- ReWS$_{2}$Se$_{2}$ (P$\bar{6}$m2): optB88-vdW electronic DOS in a window of about ±0.4 eV centered on the Fermi energy 0.374 states/eV per atom
- GaS (R3m), sheet, 3 layers: HSE06@PBE ionization potential 6.3 eV; vs measured: GaS (P63/mmc): ionisation energy 6.5 eV
- SrMgO$_{2}$(001) surface (Pnma), film thickness 16.3 Å: PBE+D3(BJ) electron affinity (EA) 2.6 eV
- cubic scandium nitride(001) surface, film thickness 13.6 Å: optB88-vdW (remark: doubtful: it includes the strain energy of another functional's geometry) E$_{surf}$ 1.5 J/m²
- PbFCl-type PrOCl (P4/nmm): RPBE+D3(BJ) net magnetic moment μ 0.7 μB per atom
- ordered W$_{0.5}$Mo$_{0.5}$Ge$_{0.5}$Si$_{1.5}$ (P4mm): GGA-PBEsol enthalpy of formation -0.4 eV atom⁻¹
- high-temperature clinoenstatite (MgSiO3) (C2/c), (001) surface, 9.8 Å film: PBE+D3 ionization potential 6.3 eV
- InAl$_{2}$PAs$_{2}$(100) surface (Imm2), film thickness 8.2 Å: PBE+D3(BJ) electron affinity (EA) 4.1 eV
- FeCoB(110) surface (Fmmm), film thickness 7.1 Å: GGA-PBEsol electronic DOS in a window of about ±0.2 eV centered on the Fermi energy 0.758 states/eV per atom, spin polarisation of the electronic states near the Fermi level -32.92 %, largest local magnetic moment (spin contribution) 2.522 μB
- L11 NiCu(11$\bar{2}$0) surface, film thickness 4.9 Å: BLYP electronic DOS in a window of about ±0.2 eV centered on the Fermi energy 1.240 states/eV per atom, spin polarisation of the electronic states near the Fermi level -67.26 %, largest local magnetic moment (spin contribution) 0.480 μB
- RhPbBi (Ima2): rev-vdW-DF2 electronic DOS in a window of about ±0.2 eV centered on the Fermi energy 0.575 states/eV per atom
- SiGeCOS (Cc): MACE-MPA-0 (machine-learned potential) enthalpy of formation -0.6 eV atom⁻¹